First-principles data

GePtZr in F-43m, No. 216, carriers: holes
functional: PBEsol, with HSE06's band energies
hole mobility from full matrix elements, along the best axis: 190 cm²/(V s)
weighted hole mobility, the mobility times the density-of-states mass to the power 3/2: 230 cm²/(V s)
momentum relaxation time of holes: 75 fs
size of the Seebeck coefficient with 10¹⁸ holes per cm³, by that model: 470 μV/K
acoustic phonons' share of the holes' resistance, to the nearest 5%: 20 %
holes' density-of-states mass on HSE06's bands: 1.15 mₑ

rock salt calcium polonide, carriers: holes
functional: PBEsol, with HSE06's band energies
hole mobility from full matrix elements, along the best axis: 140 cm²/(V s)
weighted hole mobility: 47 cm²/(V s)
momentum relaxation time of holes: 29 fs
size of the Seebeck coefficient with 10¹⁸ holes per cm³, by that model: 370 μV/K
acoustic phonons' share of the holes' resistance, to the nearest 5%: 5 %
holes' density-of-states mass on HSE06's bands: 0.49 mₑ

BAs in P63mc, carriers: holes
functional: PBEsol, with HSE06's band energies
hole mobility from full matrix elements, along the best axis: 4400 cm²/(V s)
hole mobility in the basal plane, where the crystal is tetragonal, trigonal or hexagonal: 4400 cm²/(V s)
hole mobility along c, where the crystal is tetragonal, trigonal or hexagonal: 2300 cm²/(V s)
weighted hole mobility, the mobility times the density-of-states mass to the power 3/2: 830 cm²/(V s)
momentum relaxation time of holes: 860 fs
size of the Seebeck coefficient with 10¹⁸ holes per cm³, by that model: 310 μV/K